Simulation summary

| crystal | space group | case | theory | remark | surface energy [J/m²] |
|---|---|---|---|---|---|
| Sc8AgGa2 | C2/m | (110) surface, 8.9 Å film | HSE12 | doubtful: it includes the strain energy of another functional's geometry | 1.43 |
| Ca$_{2}$PtAu(1 1 0) slab | P4/mmm, No. 123 | 9.9 Å film | HSE06 | doubtful: it includes the strain energy of another functional's geometry | 0.69 |
| MgTiAu$_{4}$(1 0 1) slab | P4/mmm, No. 123 | 12.7 Å film | r2SCAN | - | 1.51 |
| Ta2VFe3 | P63/mmc | (10-10) surface, 12.6 Å film | PBEsol | - | 3.36 |